CdZnSn (P63mc) was studied in DFT-PBEsol, where its theoretical density equals 7.432 g/cm3, its mean nearest-neighbor separation equals 2.770 Å, its a-axis lattice constant equals 4.436 Å, its unit cell dimension c equals 7.776 Å and its avg. NN distance at the Cd site (14 neighbors) equals 3.343 Å.
Within DFT (r2SCAN), Zr₆CuSi₂ (No. 189) is found to have a theoretical density of 6.273 g/cm3, a mean nearest-neighbor separation of 2.773 Å, an a-axis lattice constant of 7.478 Å, a unit cell dimension c of 3.646 Å and an avg. NN distance at the Cu site (6 neighbors) of 2.652 Å.
Within hybrid DFT (HSE06), Al₂B₂As₃P (No. 6) is found to have a theoretical density of 3.993 g/cm3, a mean nearest-neighbor separation of 2.155 Å, an a-axis lattice constant of 5.893 Å, a lattice parameter b of 3.576 Å, a unit cell dimension c of 6.540 Å and a lattice angle β of the conventional cell of 90.15 degrees.
K₂Pb₂S₃ (No. 12) was studied in hybrid DFT (HSE06), where its theoretical density equals 4.190 g/cm3, its mean nearest-neighbor separation equals 2.810 Å, its a-axis lattice constant equals 14.22 Å, its lattice parameter b equals 4.382 Å, its unit cell dimension c equals 7.699 Å and its lattice angle β of the conventional cell equals 103.5 degrees.